According to r²SCAN+rVV10, the etch step (*O)2Si(OH)2 + H2O(g) → (*O)Si(OH)3 + *OH (H2O breaking the Si-O back bond; once the site has reacted with 1 H2O) on amorphous SiO₂ terminated with free OH groups at 1.4 per nm² (Si site, reactant r(Si-O) = 1.61, 1.63, 1.63, 1.64 Å, rupture of the 1.61 Å bond, A_cell = 1.45 nm²) (remark: one patch of a glass that a learned potential made; one site of one small amorphous model; the surface is metastable, as it has a lower form) has a length of the new Si-O bond in the product of 1.62 Å and a length of the new O-H bond in the product of 0.96 Å.
According to r²SCAN+rVV10, the etch step (*Si)(*SiH)Si(OH)2 + OH(g) → Si-O-Si, with the radical bridging the two atoms whose bond has parted (OH• breaking the Si-Si chain bond; once the site has reacted with 1 H2O) on H-terminated Si(110) with one H per top-layer Si atom (1.25 nm² supercell) has a length of the new Si-O bond in the product of 1.77 Å.
At the r²SCAN+rVV10 level, the etch step (*N)2Si(OH)2 + H2O(g) → (*N)Si(OH)3 + *NH (H2O breaking the Si-N back bond, with a neighbouring group of the surface as the proton's relay; once the site has reacted with 1 H2O) on a-Si₃N₄ surface at coverages of 4.3 nm⁻² for NH₂ and 4.3 nm⁻² for NH (Si site with initial bond lengths Si-O 1.63, 1.66 Å and Si-N 1.75, 1.79 Å, breaking the 1.75 Å bond, 1.16 nm² cell) (remark: its edge-sharing tetrahedra may be unusually reactive; one patch of a glass that a learned potential made; one site of one small amorphous model; the product has a lower form; the surface is metastable, as it has a lower form) shows a length of the new Si-O bond in the product of 1.67 Å, a length of the new N-H bond in the product (shorter of two) of 1.01 Å and a length of the new N-H bond in the product (longer of two) of 1.03 Å.